Simulation summary

Crystal & Space group & Case & Theory & Remark & ΔHf [eV per atom] \\
\hline
Mg2SnS4 & P-3m1 & - & MACE-MPA-0 (machine-learned potential) & - & -0.96 \\
VW2S6 & Cm & - & vdW-DF & doubtful: it includes the strain energy of another functional's geometry & -0.95 \\
Nb4V4Ru4Al3Ga & P-43m & - & PBEsol & - & -0.32 \\
C6H6IAs & P21/m & - & PET-MAD-S 1.6+D3(BJ) (machine-learned potential) & - & 0.07 \\
ZrTaSi & I4/mmm & - & r²SCAN & - & -0.76 \\
C6H8I2N2Ni & P2/c & - & SOGGA & doubtful: it includes the strain energy of another functional's geometry & -0.17 \\
TiCu6Al6 & Immm & - & PET-OMat-S (machine-learned potential) & - & -0.28 \\
TaCr2B4 & Immm & - & RPA@PBEsol & doubtful: it includes the strain energy of another functional's geometry & -0.56 \\
BaCa3Se4 & I4/mmm & - & PET-OMAD-S (machine-learned potential) & - & -1.97 \\
BiTeSe3 & P21/m & - & PBEsol & - & -0.10 \\
Hg2SnS2Te & P3m1 & - & r²SCAN & doubtful & -0.14 \\
MnPt2Zn & R-3m & - & PBEsol & - & -0.39 \\
Sr2SnTiO6 & P4/mmm & - & PBEsol & - & -2.79 \\
LaCrS3 & R-3 & - & r2SCAN+rVV10 & doubtful: it includes the strain energy of another functional's geometry & -1.79 \\
TaV3Cu2 & P-1 & - & OFR2 & doubtful: it includes the strain energy of another functional's geometry & 0.06 \\
BeAg2SiS4 & C2 & C2 configuration & MS1 & doubtful: it includes the strain energy of another functional's geometry & -0.47 \\